{"compound": "Mg3Cu2In", "space_group": "P4/mmm", "system": "+1.5% biaxial strain in the (001) plane", "method": "DFT-HSE06", "density of states within about 0.2 eV of the Fermi level [states/eV per atom]": 0.281}
{"compound": "CaYSe2", "space_group": "R-3m", "method": "SevenNet-l3i5 (machine-learned potential)", "formation energy [eV/atom]": -1.87}